Calculations on In-doped wurtzite AlN with In on 50% of cation sites (stress-free, one quasi-random Al24In24N48 cell, single domain) with DFT (LDA) (remark: the same calculation in r2SCAN+rVV10 missed its lab check) yield a piezoelectric strain constant d$_{33}$ of 6.5 pm/V, a piezoelectric strain constant d$_{31}$ of -3.1 pm/V, a piezoelectric strain constant d$_{15}$ of -5.7 pm/V and a piezoelectric strain coefficient d33,f of a laterally clamped film, along c of 4.39 pm/V.

With a mean-field microkinetic model on rev-vdW-DF2 (worse than guessing on published processes), we obtain for Ru growth on Ru(0001) by thermal ALD, half-cycle A: Ru(dmbd)(CO)$_{3}$, half-cycle B: N$_{2}$O (doses: 10 Pa for 2 s then 100 Pa for 10 s, with 5 s purges, dmbd: 2,3-dimethylbutadiene) (remark: this model missed its lab check; the model has no sink for the precursor's carbon, so any that stays limits growth; rests on which adsorbates are assumed to crowd each other; the precursor may go on decomposing, so the real window may end far lower; the film may be impure) a T$_{low}$ of the atomic layer deposition window, scanned from 50 to 400 °C of 325 °C.

With r²SCAN with HSE06 band edges, we obtain for Cr on Mg's site in MgAl2O4 spinel (Fd-3m) (in the growth that favours it most, with chemical potentials relative to the elements of 0 eV for Cr and -2.14 eV for Mg) (remark: not checked against measurements) a formation energy (charge +2, Fermi level at VBM) of -5.32 eV, a formation energy (charge +1, Fermi level at VBM) of -2.63 eV, a formation energy (charge 0, Fermi level at VBM) of 1.47 eV, a formation energy (charge -1, Fermi level at VBM) of 7.56 eV and a defect formation energy E^f for a mid-gap Fermi level of 0.96 eV.

With PBE0-D3(BJ), we obtain for the gas-phase reaction Pt(OAc)2 → Pt(OAc) + OAc (remark: not checked against measurements) a reaction enthalpy for bond cleavage at 298 K of 448.4 kJ/mol and an entropy of reaction at 298 K and 1 bar of 224 J/(mol K).

Calculations on the reaction O-H* + MoO2Cl2 → O-MoO2Cl* + HCl at a full inhibitor layer of (dimethylamino)trimethylsilane (bound by SiMe3(NMe2) + H* → SiC3H9* + C2H7N; 2.5 per nm²) on amorphous Si$_{2}$N$_{2}$O surface terminated with 1.7 NH$_{2}$, 3.4 OH and 3.4 NH groups per nm² (1.18 nm² cell) with r²SCAN+rVV10 (remark: not checked against measurements; its edge-sharing tetrahedra may be unusually reactive; one patch of a glass that a learned potential made; the slab has a lower form) yield a transition-state energy relative to the separated reactants of 0.86 eV, an activation energy from the adsorbed state of 1.32 eV, a reaction energy from the separated reactants to the adsorbed products of 0.74 eV and an energy of the separated products relative to the separated reactants of 0.47 eV.

With ωB97M-V//ωB97X-D3(BJ), we obtain for the gas-phase dissociation SnMe(OMe)2 → Sn(OMe)2 + CH3 (remark: not checked against measurements) a bond strength (BDE, 0 K) of 0.78 eV.

Calculations on the gas-phase dissociative ionization e⁻ + mmp → CH3OCH2C(O)CH3 + CH3⁺ + 2 e⁻ (parent molecule: 1-methoxy-2-methyl-2-propoxyl radical) with ωB97M-V//ωB97X-D3(BJ) (remark: not checked against measurements) yield a 0 K thermochemical threshold energy of 9.97 eV.

Calculations on Ti-substituted wurtzite Al$_{0.75}$Sc$_{0.25}$N (cation-site fraction 12.5%) with compensating cation vacancies (cation-site fraction 4.17%) (stress-free, one quasi-random Al28Sc12Ti6N48 cell, uniform polarization reversal through the layered hexagonal structure) with HSE06 on r²SCAN+rVV10 geometries (remark: not checked against measurements) yield a polarization reversal barrier of 43.3 meV per formula unit.

Calculations on the etch step CF4(g) → CF3 (on 1 O) + F (on 2 Zn) (CF4 breaking its C-F bond) on clean w-ZnO(10$\bar{1}$0) (1.34 nm² cell) with HSE06-D3(BJ)//r²SCAN+rVV10 (remark: not checked against measurements) yield an adsorption energy ΔE$_{ads}$ of the unreacted species (more negative = more strongly bound) of -0.23 eV and a ΔE$_{rxn}$ from isolated reactants to product of -1.48 eV.

Calculations on bis(ethylcyclopentadienyl)ruthenium adsorbed on a full inhibitor layer of pyrrole (bound by pyrrole → C4H4N* + ½ H2; 4.0 per nm²), less one molecule per cell, on bare (111) face of copper (1.48 nm² cell) with r²SCAN+rVV10 (remark: not checked against measurements) yield a molecular adsorption energy, E(surface + molecule) − E(surface) − E(molecule) of -1.11 eV.

Calculations on N out-diffusion at Si-terminated NiSi$_{2}$(111) (2.0 N atoms/nm², from its most stable site 2.58 to 5.16 Å deep to that up to 2.58 Å deep) with rev-vdW-DF2 (remark: not checked against measurements; a whole plane shifted sideways, so it may depend on the slab's size; a lower minimum on the inner side makes the barrier from there higher) yield an overall energy barrier without zero-point correction of 0.45 eV, a shift in activation energy due to zero-point vibrations of -0.03 eV and a prefactor of the rate constant at 300 °C of 4.6e+12 s⁻¹.

Calculations on a Ga atom (bonded to 4 O at 1.82 to 1.87 Å) (the lower in coupling of 2 such) in a-In-Ga-O (cation ratio In:Ga = 1:5) (defect-free, quenched sample 2) with HSE06 on r²SCAN geometries (remark: such values missed their lab check; a learned potential made the glass) yield a ⁷¹Ga quadrupole coupling C_Q (eQV_zz/h) of 12.9 MHz.

With r²SCAN+rVV10, we obtain for a substrate-free ZrO$_{2}$ film 2 cation layers thick, cut parallel to the (100) plane of the monoclinic P21/c crystal (bare) (remark: not checked against measurements) a layer-resolved ECoN averaged over both slab faces, cation layer 1 from the surface of 5.1.

Calculations on a Na interstitial in c-BP (charge +1, no free-carrier scattering, 1e20 defects/cm³, 300 K, relaxation-time approximation) with HSE06 (partly with r²SCAN force constants) + T-matrix and Boltzmann transport (remark: the same calculation in r2SCAN missed its lab check on dopants that give free carriers) yield a frequency below which phonons contribute 50% of κ$_{L}$ of 3.9 THz and a MFP at the 50% point of the phonon thermal conductivity accumulation function of 900 nm.

With PBE0-D3(BJ)//ωB97X-D3(BJ), we obtain for the gas-phase dissociative electron attachment e⁻ + Ru(NH2)2 → Ru(NH2) + NH2⁻ (remark: not checked against measurements; a ground state's spin is unsure) a 0 K thermochemical threshold energy of 2.57 eV.

Calculations on an O vacancy in amorphous Ga-Zn oxide (Ga:Zn = 2:1) (168-atom sample no. 2) with HSE06 (relaxed in HSE06) + transition-state theory with r²SCAN prefactors (remark: a learned potential made the glass; not checked against measurements) yield a log10 D$_{eff}$ [cm²/s] (T = 100 °C, E$_{F}$ = CBM, trapping at q = 0) of -30.5, a log10 D$_{eff}$ [cm²/s] (T = 200 °C, E$_{F}$ = CBM, trapping at q = 0) of -24.0, a log10 D$_{eff}$ [cm²/s] (T = 300 °C, E$_{F}$ = CBM, trapping at q = 0) of -19.8 and a log10 D$_{eff}$ [cm²/s] (T = 400 °C, E$_{F}$ = CBM, trapping at q = 0) of -16.8.

With LAK on r²SCAN geometries, we obtain for an In atom (neighbours O at 2.06, 2.11, 2.14, 2.20 and 2.24 Å; nearest metal Zn at 2.94 Å; 4.86 Å from the defect) at an O vacancy (charge +1; the missing O was bonded to 1 In and 2 Ga; nearest metals Ga at 1.5 Å, Ga at 1.8 Å, In at 2.2 Å, Ga at 3.4 Å and In at 3.4 Å) in amorphous In-Ga-Zn oxide (In:Ga:Zn = 1:4:1) (remark: not checked against measurements; a learned potential made the glass; the isotropic part lacks core polarization; this form is never the stable one in HSE06) an isotropic hyperfine constant A$_{iso}$ of ¹¹⁵In of 39.6 MHz, a ¹¹⁵In HFCC (smallest-magnitude principal component) of 37.3 MHz, an intermediate-magnitude principal value of the ¹¹⁵In hyperfine tensor of 37.8 MHz and a principal hyperfine parameter A$_{ii}$ of ¹¹⁵In (largest in magnitude) of 43.7 MHz.

With DFT-r2SCAN, we obtain for Si3N4 (P63/m) (β-Si3N4-type structure) a Bader charge of N (on the site beside 3 Si) of -2.33 e and a Bader charge of Si (on the site beside 4 N) of 3.10 e.

With r²SCAN+rVV10, we obtain for a (001)-oriented ferroelectric PbTiO$_{3}$ film (P4mm) sandwiched between short-circuited TiN(001) electrodes (17 cation planes thick, ending in TiO2, rock-salt TiN strained to fit the film, abrupt single-domain model, at the interface that the polarization points toward) (remark: not checked against measurements; the electrode is strained by up to 8.1%) a vertical distance between the outermost film cations and the electrode's surface plane of 2.07 Å, an interface-plane rumpling on the electrode side of 0.29 Å, a net Bader charge on the half of the electrode adjacent to the interface of 2.22 e/nm², a mean Bader charge on the outermost oxygen atoms of the film of -1.30 e and a height of the film's outermost O atom relative to its last cation plane of -0.07 Å.

With DFT-r2SCAN, we obtain for Cl on O's site in amorphous Ga-Zn oxide (Ga:Zn = 1:5) (at an O site originally bonded to Ga at 1.80 Å, Ga at 1.82 Å, Zn at 1.96 Å, Fermi level at the conduction band minimum, against ½Cl2 and ½O2) (remark: a learned potential made the glass; not checked against measurements; one site in one model) an E$_{f}$ (q = +1) of 2.55 eV.

With HSE06 on r²SCAN geometries, we obtain for an O atom (bonded to 1 Ga and 3 Zn; 3.82 Å from the defect) at interstitial H (charge -1; as a hydroxyl; nearest metals In at 2.5 Å, In at 2.5 Å, In at 2.8 Å, Zn at 2.8 Å and In at 3.0 Å) in a-InGaZnO$_{4}$ cooled at a rate of 270 × 10¹² K/s (remark: such values missed their lab check; a learned potential made the glass; metals trap two of the electrons, and in HSE06 such forms are almost never as stable as charge +1) a ¹⁷O NMR quadrupolar coupling parameter C_Q of 1.97 MHz.

With r²SCAN+rVV10, we obtain for the removal of one surface atom as Au(g) on initially bare Au(100), after adsorbing 5.9 Br per nm² (1.34 nm² cell) (remark: not checked against measurements; an upper bound) a lowest removal energy found among the sites, with any ligands supplied by the surface of 4.14 eV.

With LAK on r²SCAN geometries, we obtain for a Zn atom (bonded to 4 O; 3.93 Å from the defect) at interstitial H (charge +1; as a hydroxyl; nearest metals Zn at 2.3 Å, In at 2.4 Å, In at 2.5 Å, Zn at 2.6 Å and In at 3.0 Å) in non-crystalline In–Ga–Zn oxide with [In]:[Ga]:[Zn] = 5:1:6 (remark: such values missed their lab check; a learned potential made the glass) an electric quadrupole interaction constant C_Q(⁶⁷Zn) of 25.5 MHz.

With r²SCAN-D4//ωB97X-D3(BJ), we obtain for the gas-phase dissociative ionization e⁻ + NiCl2(NMe3) → NiCl(NMe3) + Cl⁺ + 2 e⁻ (remark: not checked against measurements) a 0 K thermochemical threshold energy of 16.72 eV.